## Fe0.67Nb0.2B0.13 glass
r²SCAN results
remark: a learned potential made the glass
isochoric specific heat capacity from harmonic phonons at 500 K: 0.418 J g⁻¹ K⁻¹
isochoric specific heat capacity from harmonic phonons at 600 K: 0.423 J g⁻¹ K⁻¹

## amorphous In65Sn35 oxide
r2SCAN+rVV10 results
remark: a learned potential made the glass
isochoric specific heat capacity from harmonic phonons at 100 K: 0.161 J g⁻¹ K⁻¹
isochoric specific heat capacity from harmonic phonons at 150 K: 0.235 J g⁻¹ K⁻¹
isochoric specific heat capacity from harmonic phonons at 200 K: 0.292 J g⁻¹ K⁻¹
isochoric specific heat capacity from harmonic phonons at 250 K: 0.333 J g⁻¹ K⁻¹
isochoric specific heat capacity from harmonic phonons at 300 K: 0.364 J g⁻¹ K⁻¹
isochoric specific heat capacity from harmonic phonons at 400 K: 0.401 J g⁻¹ K⁻¹

## Si0.62Al0.38O1.81 glass
r2SCAN+rVV10 results
remark: a learned potential made the glass
isochoric specific heat capacity from harmonic phonons at 100 K: 0.264 J g⁻¹ K⁻¹
isochoric specific heat capacity from harmonic phonons at 150 K: 0.421 J g⁻¹ K⁻¹
isochoric specific heat capacity from harmonic phonons at 200 K: 0.554 J g⁻¹ K⁻¹
isochoric specific heat capacity from harmonic phonons at 250 K: 0.664 J g⁻¹ K⁻¹
isochoric specific heat capacity from harmonic phonons at 300 K: 0.756 J g⁻¹ K⁻¹
isochoric specific heat capacity from harmonic phonons at 400 K: 0.894 J g⁻¹ K⁻¹

## amorphous Zn67In20Ga13 oxide
r2SCAN+rVV10 results
remark: a learned potential made the glass
isochoric specific heat capacity from harmonic phonons at 500 K: 0.522 J g⁻¹ K⁻¹
isochoric specific heat capacity from harmonic phonons at 600 K: 0.536 J g⁻¹ K⁻¹

## hafnium aluminum strontium oxynitride glass (Hf0.54Al0.23Sr0.23O0.662N0.662)
r2SCAN+rVV10 results
remark: a learned potential made the glass
isochoric specific heat capacity from harmonic phonons at 100 K: 0.135 J g⁻¹ K⁻¹
isochoric specific heat capacity from harmonic phonons at 150 K: 0.195 J g⁻¹ K⁻¹
isochoric specific heat capacity from harmonic phonons at 200 K: 0.242 J g⁻¹ K⁻¹
isochoric specific heat capacity from harmonic phonons at 250 K: 0.278 J g⁻¹ K⁻¹
isochoric specific heat capacity from harmonic phonons at 300 K: 0.305 J g⁻¹ K⁻¹
isochoric specific heat capacity from harmonic phonons at 400 K: 0.341 J g⁻¹ K⁻¹

## amorphous Si77H23 at 2.113 g/cm³
r2SCAN+rVV10 results
remark: a learned potential made the glass
isochoric specific heat capacity from harmonic phonons at 500 K: 0.952 J g⁻¹ K⁻¹
isochoric specific heat capacity from harmonic phonons at 600 K: 0.990 J g⁻¹ K⁻¹

## Ta0.89Y0.11Ox glass
r2SCAN+rVV10 results
remark: a learned potential made the glass
isochoric specific heat capacity from harmonic phonons at 500 K: 0.356 J g⁻¹ K⁻¹
isochoric specific heat capacity from harmonic phonons at 600 K: 0.369 J g⁻¹ K⁻¹

## amorphous Si55K30P15 oxide
r2SCAN+rVV10 results
remark: a learned potential made the glass
isochoric specific heat capacity from harmonic phonons at 100 K: 0.326 J g⁻¹ K⁻¹
isochoric specific heat capacity from harmonic phonons at 150 K: 0.460 J g⁻¹ K⁻¹
isochoric specific heat capacity from harmonic phonons at 200 K: 0.567 J g⁻¹ K⁻¹
isochoric specific heat capacity from harmonic phonons at 250 K: 0.655 J g⁻¹ K⁻¹
isochoric specific heat capacity from harmonic phonons at 300 K: 0.729 J g⁻¹ K⁻¹
isochoric specific heat capacity from harmonic phonons at 400 K: 0.840 J g⁻¹ K⁻¹

## Ge0.35Te0.33Sb0.32 glass
r2SCAN+rVV10 results
remark: a learned potential made the glass
isochoric specific heat capacity from harmonic phonons at 100 K: 0.182 J g⁻¹ K⁻¹
isochoric specific heat capacity from harmonic phonons at 150 K: 0.207 J g⁻¹ K⁻¹
isochoric specific heat capacity from harmonic phonons at 200 K: 0.218 J g⁻¹ K⁻¹
isochoric specific heat capacity from harmonic phonons at 250 K: 0.223 J g⁻¹ K⁻¹
isochoric specific heat capacity from harmonic phonons at 300 K: 0.227 J g⁻¹ K⁻¹
isochoric specific heat capacity from harmonic phonons at 400 K: 0.230 J g⁻¹ K⁻¹

## Ti0.5Hf0.3La0.2O1.9 glass
r2SCAN+rVV10 results
remark: a learned potential made the glass
isochoric specific heat capacity from harmonic phonons at 500 K: 0.476 J g⁻¹ K⁻¹
isochoric specific heat capacity from harmonic phonons at 600 K: 0.492 J g⁻¹ K⁻¹

## Zr0.89Ta0.11Ox glass
r2SCAN+rVV10 results
remark: a learned potential made the glass
isochoric specific heat capacity from harmonic phonons at 100 K: 0.165 J g⁻¹ K⁻¹
isochoric specific heat capacity from harmonic phonons at 150 K: 0.260 J g⁻¹ K⁻¹
isochoric specific heat capacity from harmonic phonons at 200 K: 0.335 J g⁻¹ K⁻¹
isochoric specific heat capacity from harmonic phonons at 250 K: 0.390 J g⁻¹ K⁻¹
isochoric specific heat capacity from harmonic phonons at 300 K: 0.429 J g⁻¹ K⁻¹
isochoric specific heat capacity from harmonic phonons at 400 K: 0.479 J g⁻¹ K⁻¹

## Al0.48Si0.36P0.16O1.84 glass
r2SCAN+rVV10 results
remark: a learned potential made the glass
isochoric specific heat capacity from harmonic phonons at 100 K: 0.260 J g⁻¹ K⁻¹
isochoric specific heat capacity from harmonic phonons at 150 K: 0.416 J g⁻¹ K⁻¹
isochoric specific heat capacity from harmonic phonons at 200 K: 0.549 J g⁻¹ K⁻¹
isochoric specific heat capacity from harmonic phonons at 250 K: 0.661 J g⁻¹ K⁻¹
isochoric specific heat capacity from harmonic phonons at 300 K: 0.753 J g⁻¹ K⁻¹
isochoric specific heat capacity from harmonic phonons at 400 K: 0.890 J g⁻¹ K⁻¹